First-principles data

r²SCAN run on CsFe2As2(101) surface in I4/mmm, tetragonal, 7.2-Å-thick slab finished: magnetic moment = 0.8 μB per atom
PET-MAD-S 1.6 (machine-learned potential) run on ordered Si0.125Ge0.875 in P-43m, cubic finished: transverse speed of sound in a polycrystal = 2.829 km/s, elastic Debye temperature = 330.9 K
optB88-vdW run on Nb3WO8 in C2/m, monoclinic finished: density of states within about 0.4 eV of the Fermi level = 0.452 states/eV per atom
HSE06@PBE run on RbAu(110) surface in Pm-3m, cubic, 14.8-Å-thick slab finished: electron affinity = 2.8 eV